Relaxed structures from a DFT study of the reaction N-Ta(NMe2)4* + H → N-Ta(NMe2)3(NMeCH2)* + H2 (hydrogen abstraction by a radical; following N-H* + Ta(NMe2)5 → N-Ta(NMe2)4* + HNMe2; the grafted Ta is bonded to one N of the surface) on θ-TaN(0001), with a full layer of NH in the places of the next N

They can include metastable forms and reference structures, such as a clean host or a free molecule. Learned potentials proposed many of the starting structures, and made any amorphous part.

A slab (C8H34N52Ta49, net moment 1.1 μB), relaxed in r2SCAN+rVV10 with the first 36 atoms held:
143
Lattice="10.1499 0 0 -5.0749 8.79 0 0 0 27.5" pbc="T T F"
Ta 0 0 6
Ta 5.075 0 6
Ta 2.537 1.465 6
Ta 7.612 1.465 6
Ta 0 2.93 6
Ta 5.075 2.93 6
Ta -2.537 4.395 6
Ta 2.537 4.395 6
Ta 0 5.86 6
Ta 5.075 5.86 6
Ta -2.537 7.325 6
Ta 2.537 7.325 6
N 3.383 0 7.44
N 8.458 0 7.44
N 0.846 1.465 7.44
N 5.921 1.465 7.44
N -1.692 2.93 7.44
N 3.383 2.93 7.44
N 0.846 4.395 7.44
N 5.921 4.395 7.44
N -1.692 5.86 7.44
N 3.383 5.86 7.44
N -4.229 7.325 7.44
N 0.846 7.325 7.44
Ta 0 0 8.88
Ta 5.075 0 8.88
Ta 2.537 1.465 8.88
Ta 7.612 1.465 8.88
Ta 0 2.93 8.88
Ta 5.075 2.93 8.88
Ta -2.537 4.395 8.88
Ta 2.537 4.395 8.88
Ta 0 5.86 8.88
Ta 5.075 5.86 8.88
Ta -2.537 7.325 8.88
Ta 2.537 7.325 8.88
N 3.383 0 10.315
N 0.846 1.465 10.315
N 5.921 1.465 10.313
N -1.692 2.93 10.313
N 3.384 2.929 10.315
N 0.846 4.395 10.314
N 5.921 4.395 10.315
N -1.692 5.862 10.315
N 3.383 5.86 10.314
N -4.229 7.325 10.316
N 0.846 7.324 10.315
N 3.384 8.789 10.315
Ta 0.002 0 11.77
Ta 2.536 1.464 11.77
Ta 7.613 1.465 11.765
Ta -0.002 2.933 11.767
Ta 5.076 2.929 11.767
Ta -2.536 4.397 11.768
Ta 2.537 4.395 11.768
Ta -0.001 5.859 11.77
Ta 5.078 5.861 11.769
Ta -2.538 7.326 11.777
Ta 2.538 7.323 11.767
Ta -0.002 8.787 11.766
N 8.456 0 13.169
N 0.842 1.469 13.172
N 5.922 1.46 13.17
N 3.384 2.933 13.171
N 8.454 2.935 13.17
N 0.843 4.4 13.175
N 5.925 4.4 13.164
N -1.694 5.868 13.177
N 3.388 5.856 13.175
N -4.217 7.321 13.185
N 0.841 7.323 13.164
N -1.694 8.779 13.182
Ta 0.009 0.019 14.636
Ta 7.619 1.446 14.623
Ta 2.513 1.467 14.637
Ta -0.009 2.942 14.632
Ta 5.074 2.945 14.641
Ta 2.547 4.382 14.631
Ta 5.096 5.839 14.643
Ta 2.525 7.33 14.642
Ta 0.009 8.765 14.63
Ta -2.519 4.431 14.654
Ta -0.034 5.861 14.662
Ta -2.528 7.313 14.685
N 5.919 1.473 15.849
N 8.428 2.906 15.847
N 5.925 4.364 15.834
N 0.868 7.32 15.834
N 3.406 0.042 15.863
N 0.833 1.48 15.856
N 3.389 2.915 15.861
N 0.873 4.396 15.858
N 3.38 5.865 15.856
N 5.881 7.332 15.87
N 3.391 8.777 15.859
N -1.683 5.849 15.986
H 8.272 2.865 16.843
H 3.487 0.062 16.87
H 0.797 1.517 16.863
H 5.9 1.48 16.861
H 3.424 2.913 16.873
H 0.952 4.447 16.865
H 6.171 4.447 16.863
H 3.386 5.886 16.868
H 0.656 7.228 16.86
H 5.862 7.302 16.881
H 3.374 8.756 16.872
H -0.257 3.079 17.608
H 1.727 0.287 17.733
Ta -1.655 5.858 18.14
H 4.558 4.739 18.391
N 6.671 4.714 18.435
H 6.139 0.108 18.457
H 5.32 6.337 18.523
N 0.148 6.993 18.471
H 2.262 6.96 18.47
H 4.369 0.138 18.572
H 7.546 2.788 18.623
H 1.498 5.364 18.601
H 5.775 2.812 18.653
C -0.122 3.175 18.682
C 5.399 5.297 18.834
N -2.665 7.412 18.786
C -3.285 8.707 18.754
H 0.966 3.112 18.881
C 1.41 6.407 18.901
C 0.185 8.386 18.882
C 6.682 3.359 18.96
H -0.565 2.286 19.167
N -0.673 4.405 19.199
H -4.302 8.662 19.175
H 2.348 0.642 19.366
H 5.259 5.259 19.925
H 1.525 6.452 19.994
C -2.332 6.806 20.021
H 0.27 8.483 19.976
H 6.698 3.354 20.062
C -0.443 4.425 20.63
H -3.147 6.354 20.592
H -1.64 7.379 20.65
H 0.603 4.168 20.859
H -1.071 3.679 21.142
H -0.664 5.401 21.052

A slab (C8H34N52Ta49), relaxed in r2SCAN+rVV10 with the first 36 atoms held:
143
Lattice="10.1499 0 0 -5.0749 8.79 0 0 0 27.5" pbc="T T F"
Ta 0 0 6
Ta 5.075 0 6
Ta 2.537 1.465 6
Ta 7.612 1.465 6
Ta 0 2.93 6
Ta 5.075 2.93 6
Ta -2.537 4.395 6
Ta 2.537 4.395 6
Ta 0 5.86 6
Ta 5.075 5.86 6
Ta -2.537 7.325 6
Ta 2.537 7.325 6
N 3.383 0 7.44
N 8.458 0 7.44
N 0.846 1.465 7.44
N 5.921 1.465 7.44
N -1.692 2.93 7.44
N 3.383 2.93 7.44
N 0.846 4.395 7.44
N 5.921 4.395 7.44
N -1.692 5.86 7.44
N 3.383 5.86 7.44
N -4.229 7.325 7.44
N 0.846 7.325 7.44
Ta 0 0 8.88
Ta 5.075 0 8.88
Ta 2.537 1.465 8.88
Ta 7.612 1.465 8.88
Ta 0 2.93 8.88
Ta 5.075 2.93 8.88
Ta -2.537 4.395 8.88
Ta 2.537 4.395 8.88
Ta 0 5.86 8.88
Ta 5.075 5.86 8.88
Ta -2.537 7.325 8.88
Ta 2.537 7.325 8.88
N 0.845 1.465 10.315
N 5.921 1.466 10.312
N -1.692 2.931 10.313
N 3.383 2.929 10.314
N 0.845 4.396 10.314
N 5.922 4.395 10.314
N -1.692 5.863 10.316
N 3.384 5.86 10.313
N -4.227 7.325 10.316
N 0.845 7.323 10.314
N -1.693 8.789 10.315
N 3.384 8.789 10.313
Ta 0.002 0 11.77
Ta 2.535 1.464 11.77
Ta 7.614 1.464 11.765
Ta -0.002 2.934 11.769
Ta 5.076 2.929 11.766
Ta -2.535 4.399 11.772
Ta 2.537 4.395 11.768
Ta -0.003 5.859 11.774
Ta 5.078 5.86 11.767
Ta -2.537 7.326 11.781
Ta 2.538 7.321 11.767
Ta -0.001 8.787 11.764
N 0.842 1.47 13.174
N 5.925 1.462 13.165
N 3.383 2.93 13.173
N 8.45 2.936 13.175
N 0.843 4.402 13.178
N 5.929 4.394 13.171
N -1.693 5.871 13.189
N 3.386 5.854 13.17
N -4.217 7.324 13.187
N 0.844 7.319 13.169
N -1.697 8.782 13.183
N 3.383 8.789 13.171
Ta 0.01 0.017 14.638
Ta 2.514 1.467 14.639
Ta 7.616 1.452 14.621
Ta -0.013 2.944 14.636
Ta 5.081 2.942 14.633
Ta 2.539 4.393 14.629
Ta 5.095 5.839 14.627
Ta 2.521 7.317 14.638
Ta 0.01 8.767 14.614
Ta -2.524 4.418 14.65
Ta -0.011 5.861 14.662
Ta -2.534 7.326 14.695
N 5.911 1.467 15.848
N 5.916 4.375 15.843
N 0.858 7.336 15.843
N 3.42 0.043 15.875
N 0.833 1.482 15.862
N 3.393 2.919 15.865
N 8.429 2.913 15.86
N 0.865 4.391 15.868
N 3.396 5.868 15.857
N 5.874 7.319 15.877
N 3.386 8.775 15.863
N -1.689 5.856 16.084
H 8.244 2.851 16.849
H 0.685 7.354 16.847
H 3.61 0.145 16.862
H 0.821 1.501 16.869
H 5.893 1.46 16.861
H 3.435 2.91 16.877
H 0.96 4.398 16.871
H 6.059 4.43 16.851
H 3.419 5.885 16.869
H 5.722 7.25 16.872
H 3.37 8.763 16.876
H 1.801 0.03 17.452
H -0.26 2.98 17.616
Ta -1.726 5.928 18.019
H 1.458 5.466 18.352
H 2.112 7.098 18.411
H 4.657 4.662 18.486
C -3.361 8.655 18.517
H 5.93 0.142 18.646
H 5.908 2.813 18.598
N 6.769 4.739 18.61
N 0.01 6.998 18.607
H 7.669 2.815 18.653
C -0.058 3.142 18.67
H 5.325 6.288 18.689
H 1.03 3.166 18.81
C 1.335 6.437 18.827
H -4.431 8.659 18.788
N -2.748 7.407 18.898
H 4.19 0.091 18.968
C 6.785 3.342 19.005
C 5.453 5.246 18.978
H 2.17 0.716 19.052
N -0.643 4.4 19.129
C 0.051 8.353 19.131
H -0.448 2.297 19.251
H 1.556 6.316 19.901
H 6.747 3.223 20.102
H 5.271 5.166 20.063
H 0.271 8.373 20.213
C -2.838 7.258 20.344
C -0.495 4.594 20.427
H -2.648 6.229 20.653
H -3.848 7.514 20.689
H -0.762 5.543 20.87
H -2.131 7.923 20.859
H -0.041 3.829 21.049

A slab (C8H34N52Ta49), relaxed in r2SCAN+rVV10 with the first 36 atoms held:
143
Lattice="10.1499 0 0 -5.0749 8.79 0 0 0 27.5" pbc="T T F"
Ta 0 0 6
Ta 5.075 0 6
Ta 2.537 1.465 6
Ta 7.612 1.465 6
Ta 0 2.93 6
Ta 5.075 2.93 6
Ta -2.537 4.395 6
Ta 2.537 4.395 6
Ta 0 5.86 6
Ta 5.075 5.86 6
Ta -2.537 7.325 6
Ta 2.537 7.325 6
N 3.383 0 7.44
N 8.458 0 7.44
N 0.846 1.465 7.44
N 5.921 1.465 7.44
N -1.692 2.93 7.44
N 3.383 2.93 7.44
N 0.846 4.395 7.44
N 5.921 4.395 7.44
N -1.692 5.86 7.44
N 3.383 5.86 7.44
N -4.229 7.325 7.44
N 0.846 7.325 7.44
Ta 0 0 8.88
Ta 5.075 0 8.88
Ta 2.537 1.465 8.88
Ta 7.612 1.465 8.88
Ta 0 2.93 8.88
Ta 5.075 2.93 8.88
Ta -2.537 4.395 8.88
Ta 2.537 4.395 8.88
Ta 0 5.86 8.88
Ta 5.075 5.86 8.88
Ta -2.537 7.325 8.88
Ta 2.537 7.325 8.88
N 0.845 1.465 10.315
N 5.921 1.466 10.312
N -1.691 2.931 10.313
N 3.383 2.929 10.314
N 0.845 4.395 10.314
N 5.922 4.395 10.314
N -1.692 5.862 10.316
N 3.384 5.859 10.313
N -4.228 7.325 10.316
N 0.845 7.323 10.314
N -1.693 8.789 10.316
N 3.384 8.789 10.313
Ta 0.002 0.001 11.77
Ta 2.535 1.464 11.77
Ta 7.614 1.465 11.765
Ta -0.002 2.934 11.77
Ta 5.076 2.929 11.766
Ta -2.535 4.399 11.772
Ta 2.537 4.394 11.768
Ta -0.003 5.859 11.773
Ta 5.078 5.86 11.767
Ta -2.537 7.325 11.78
Ta 2.538 7.321 11.766
Ta -0.001 8.787 11.763
N 0.843 1.469 13.175
N 5.925 1.462 13.165
N 3.383 2.929 13.172
N 8.451 2.935 13.176
N 0.843 4.403 13.178
N 5.928 4.394 13.171
N -1.695 5.87 13.188
N 3.386 5.854 13.17
N -4.218 7.324 13.186
N 0.844 7.318 13.168
N -1.696 8.781 13.182
N 3.383 8.789 13.171
Ta 0.009 0.017 14.636
Ta 2.515 1.466 14.638
Ta 7.616 1.454 14.623
Ta -0.011 2.945 14.641
Ta 5.082 2.94 14.634
Ta 2.54 4.391 14.629
Ta 5.094 5.84 14.628
Ta 2.521 7.317 14.637
Ta 0.01 8.767 14.611
Ta -2.525 4.416 14.652
Ta -0.013 5.861 14.66
Ta -2.534 7.323 14.692
N 5.91 1.464 15.849
N 5.914 4.375 15.842
N 0.857 7.334 15.843
N 3.416 0.038 15.872
N 0.836 1.477 15.863
N 3.394 2.918 15.864
N 8.428 2.911 15.864
N 0.87 4.398 15.869
N 3.392 5.869 15.857
N 5.877 7.321 15.876
N 3.385 8.776 15.863
N -1.694 5.852 16.084
H 0.677 7.358 16.847
H 3.638 0.144 16.851
H 0.836 1.475 16.87
H 5.898 1.458 16.861
H 3.427 2.915 16.877
H 8.273 2.861 16.86
H 6.05 4.442 16.851
H 0.958 4.454 16.872
H 3.397 5.89 16.868
H 5.718 7.277 16.871
H 3.362 8.767 16.876
H 1.911 0.025 17.533
H -0.147 2.967 17.536
Ta -1.72 5.899 18.02
H 4.585 4.75 18.429
H 5.859 2.901 18.526
H 5.232 6.39 18.475
H 2.038 7.2 18.463
C -0.079 3.176 18.598
N 6.685 4.845 18.616
H 1.376 5.568 18.595
N -0.076 7.113 18.599
C -3.393 8.684 18.584
H 4.1 0.244 18.724
H 5.863 0.245 18.69
H -4.485 8.657 18.697
H 7.588 2.949 18.891
H 0.987 3.188 18.883
N -0.703 4.434 18.931
C 5.362 5.388 18.88
C 1.247 6.594 18.934
C 6.645 3.461 19.061
N -2.811 7.443 19.087
C -0.095 8.489 19.059
H 2.049 0.757 19.153
H -0.539 2.343 19.157
H 5.147 5.439 19.961
H 1.433 6.627 20.02
H 6.4 3.382 20.135
H -0.07 8.559 20.161
C -0.64 4.619 20.375
C -2.961 7.292 20.393
H 0.361 4.362 20.746
H -0.826 5.657 20.652
H -1.364 3.974 20.892
H -2.699 6.358 20.867
H -3.414 8.08 20.987
